DFT results

At the r2SCAN+rVV10 level, the band of the O-H stretch of hydrogen-bonded OH bonded to Si (one mode per cell) at the reacting site before the step O-H* + (O)2MoCl3* → (O)3MoCl2* + HCl (earlier: MoCl5 binds at O-H and loses Cl as HCl, then the grafted group loses Cl as HCl to another O-H) on amorphous SiO2 slab bearing 4.1 OH per square nanometer of surface (cell area 1.5 nm²) (remark: one small patch, and a learned potential made the glass) shows a mean bond distance of the stretching bonds of 0.972 angstrom and a hydrogen-to-oxygen distance in the hydrogen bond of 2.01 angstrom.